r²SCAN+rVV10 run on free-standing HfO₂ slab (parent phase: polar orthorhombic Pca21, orientation: (111), cation layers: 5), spontaneous polarization along c, positive termination takes up 1 OH⁻ and negative termination 1 H⁺, both per 45 Å² (remark: the same calculation in HSE06 missed its lab check; sensitive to the arrangement of H; the k-mesh can miss a band edge) finished: IP (bulk VBM, P⁺ surface) = 7.01 eV, bulk-based ionization potential (IP) of the negative polar face = 6.52 eV